Simulation summary

Calculations on a neutral missing Cs atom (11-fold site) in Cs2Sb (Pnma, #62) (simulation box of 48 atoms) with revPBE0 yield a calculated maximum gap around the Fermi energy of 0.683 eV and a total spin magnetic moment of the cell of 1 μ_B.

Calculations on vanadium substituting for Al in zinc aluminate spinel (Fd-3m, #227) (site fraction 1/8) with PBEsol (remark: doubtful) yield a calculated maximum gap around the Fermi energy of 2.591 eV.